First-principles data

formula & space group & functional & remark & mixing enthalpy with respect to P2/m Na$_2$AlScTe$_4$ and P2/m Na$_2$AlScSe$_4$ [meV atom⁻¹] \\
\hline
ordered Na$_2$AlScTe$_{2.5}$Se$_{1.5}$ & Cm & B3PW91 & doubtful: it includes the strain energy of another functional's geometry & 19.76 \\